crystal, symmetry, case, theory, remark, result
Ti3AlN, "Cmcm, orthorhombic", -, r2SCAN, -, bulk modulus 156 GPa
Ag2CdSiTe4, "I-42m, tetragonal", -, phonons at Γ and the response to a field (r2SCAN+rVV10), -, "relative permittivity εr (static, AMSET input) 11.7; effective polar optical phonon energy 18 meV"
CeNiTl, P-62m, -, PBEsol, -, cell volume per atom 20.5 A^3/atom
tetragonal WSi2, I4/mmm, -, "phonons alone in r2SCAN, at 300 K", -, electron MFP at 300 K from r²SCAN 48.4 nm
strontium nitride chloride (Sr2NCl), "R-3m, rhombohedral", "element: N, hole: whole", "r2SCAN, with a whole hole", -, "first inflection point of the N K-edge with a full core hole 397.4 eV; position of the first N K-edge XANES peak (full core hole) 398.4 eV; cross-section σ at the first nitrogen K-edge NEXAFS peak with a full 1s hole 1.828 Mb; N K-edge XAS energy at maximum intensity, E_max (FCH) 398.4 eV"
Ba2Ag3In, "Cm, monoclinic", -, r2SCAN, -, width of the photon-energy interval showing hyperbolic behaviour 0.00 eV; C* 7; lightness index L* 81; CIELAB red–green component -1; b* 7; smallest principal plasma frequency ħω_p 1.90 eV
Ba3Sn4Bi, "I4/mcm, tetragonal", -, r2SCAN+rVV10, -, bulk modulus 32 GPa
Sm3Au3Bi4, "I-43d, cubic", -, HSE06, 4f moments left out, total magnetic moment per atom 0.00 Bohr magnetons per atom
BaBiSe3, "P2_12_12_1, orthorhombic", -, r2SCAN, -, total magnetic moment per atom 0.00 Bohr magnetons per atom
SnSi2O6, C2/c, -, r2SCAN, -, density ρ 4.12 g/cm^3; E_compound − E_competing phases 52 meV per atom; atomization energy per atom 5.88 eV/atom
MgCr2Se4, "Fd-3m, cubic", -, HSE06, -, calculated direct band gap 2.11 eV; calculated Eg (with SOC) 1.42 eV
InSbTe3, "P2/m, monoclinic", -, r2SCAN+rVV10, -, modulus of elasticity in shear 15 GPa; tensile modulus 39 GPa
Lu2Sn2O7, Fd-3m, -, r2SCAN, -, E_form -2.79 eV/atom
Mg2GeSiN4, "Pc, monoclinic", -, "Meep, on r2SCAN with the gap of HSE06", -, ER of the wire-grid polarizer (WGP) at 193 nm 9.2 dB; wire-grid transmission for the passed polarisation at 193 nm 40 %
PrPd3O4, "Pm-3n, cubic", -, r2SCAN, -, cell volume per atom 12.8 A^3/atom
hexagonal Pd2Ge, "P-62m, hexagonal", -, r2SCAN+rVV10, -, modulus of elasticity in shear 47 GPa; tensile modulus 129 GPa